Calculated properties

Within HSE12s, the (100) surface of RbKCaH4 (space group I4mm) (8.8 Å thin film) is found to have an ionization energy of 4.7 eV. Within r2SCAN, a silicon atom occupying an arsenic lattice site (9-fold site) in ScRh6As4 (space group P-6m2) (1/12 substitution) is found to have a density of states within about 0.4 eV of the Fermi level of 0.506 states/eV per atom. ZnTiO3 (space group Cmc21) was studied in HISS, where its calculated smallest direct gap equals 4.910 eV and its hole mass (harmonic mean over directions) equals 1.460 m_e. In the lab, ZnTiO3 (R-3) shows a band gap of 3.1 eV. Y3Co2Sn3 (space group C2/m) was studied in PBEsol, where its elastic Debye temperature equals 271.5 K. Within LDA (VWN), TaNb2MoS8 (space group Pmm2) is found to have a density of states within about 0.4 eV of the Fermi level of 0.587 states/eV per atom. Within r2SCAN, Mn substituting for Te in alpha-TeO2 (space group P41212) (1 in 16) is found to have a lattice constant a of 4.831 Å, a lattice constant c of 7.641 Å, a mean distance from the doped site to its 4 nearest neighbours of 1.792 Å and a change in volume per atom of -1.399 %. Ir2Zn2B (space group P4/mbm) was studied in r²SCAN+SOC, where its density of states within about 0.2 eV of the Fermi level equals 0.381 states/eV per atom. Within HSE12, the (10-10) surface of Sc2HfB6 (space group P6/mmm) (14.1 Å thin film) is found to have a density of states within about 0.2 eV of the Fermi level of 0.197 states/eV per atom. Within r2SCAN, a rhodium atom occupying an indium lattice site in InN (space group F-43m) (1/16 substitution) (remark: doubtful: it includes the strain energy of another functional's geometry) is found to have a substitution energy of 3.4 eV. Within r²SCAN+rVV10, the (10-11) surface of ScCr6Ge6 (space group P6/mmm) (7.6 Å thin film) (remark: doubtful: the cells may be in different spin or electronic states, so their differences needn't come from the stated change) is found to have a work function of 4.6 eV. The (100) surface of Ga3Al2P3Sb2 (space group Imm2) (8.1 Å thin film) was studied in r²SCAN+SOC (remark: doubtful: it includes the strain energy of another functional's geometry), where its surface energy equals 0.7 J/m². The (11-20) surface of VW3CN3 (space group P3m1) (5.7 Å film) was studied in HSE06, where its calculated band gap equals 0.0 eV.